First-principles data

* Sn2GeSi9 (P3m1): HSE06 mean density of states in a window of roughly ±0.4 eV centred on EF 0.057 states/eV per atom
* CsLi2YBr6 (P1), neutral vacant bromine site (site 6 of 6), 30-atom host supercell: r2SCAN+D3(BJ) computed largest Eg near the Fermi energy 3.706 eV, computed HOMO-LUMO energy gap ΔEHL 1.041 eV
* Ti4N (Pm-3m), F substituting for N, 12.5% F: PBEsol mean density of states in a window of roughly ±0.4 eV centred on EF 0.958 states/eV per atom
* Cu3AsS4 (P-43m), Ge substituting for S, 1 in 16: HSE06 (remark: doubtful: the average over energy may be far from the value at the Fermi level itself, and can even change the other way) mean density of states in a window of roughly ±0.4 eV centred on EF 0.208 states/eV per atom
* TaTe2H (R3m), bromine replacing tellurium (site 2 of 2), site fraction 1/32: r2SCAN+D3(BJ) lattice parameter a 3.583 angstrom, unit-cell edge length c 22.00 angstrom, average nearest-neighbor distance at the 6-coordinate dopant site 2.752 angstrom, relative change in volume per atom -0.218 %
* Rh4NiZn (C2/m), (100) facet, film thickness 13.0 Å: HSE06 work function φ 4.84 eV
* Mn2N (P-31m), carbon replacing nitrogen (site 1 of 2), site fraction 1/9: r2SCAN+rVV10 mean density of states in a window of roughly ±0.4 eV centred on EF 0.493 states/eV per atom, spin polarization P close to the Fermi level -5.68 %, total spin magnetic moment of the cell 45 μ_B, highest spin moment of any atom 2.515 μ_B
* Mg3Cd3S2Se4 (P3m1), bromine replacing sulfur (next to 4 Mg), site fraction 1/8: GAM (remark: doubtful: it includes the strain energy of another functional's geometry) substitution energy E_sub 1.13 eV
* Mg3Y4Bi (R-3m), (11-20) facet, film thickness 8.0 Å: r2SCAN mean nearest-neighbour distance 3.201 angstrom, vertical distance between the film's topmost and bottommost nuclei 5.896 angstrom, min. internuclear distance 3.161 angstrom
* BaCu2Sb2Se6 (P-1), (010) facet, film thickness 6.8 Å: PET-OMat-S (machine-learned potential) E_surf 0.08 J/m2
* Pb3Sn2S3Se2 (Cm), Sb substituting for Se (next to 6 Pb), 1 in 6: LDA computed HOMO-LUMO energy gap ΔEHL 0.000 eV
* Mg2Pd2Ga3 (C2/m): MS-PBEl mean density of states in a window of roughly ±0.2 eV centred on EF 0.259 states/eV per atom
* WC-type ZrTe: optB88-vdW mean density of states in a window of roughly ±0.4 eV centred on EF 0.298 states/eV per atom
* In3GaP3Sb (Amm2), neutral vacant phosphorus site (next to 1 Ga and 3 In), 32-site supercell, all Δμ = 0 relative to the elemental phases: r2SCAN formation energy 2.80 eV
* Cd2Si2AsP3 (C2): PET-OMAD-S (machine-learned potential) bulk modulus K 77 GPa
* MnPd2Au (P4/mmm): PBEsol E_form -0.22 eV per atom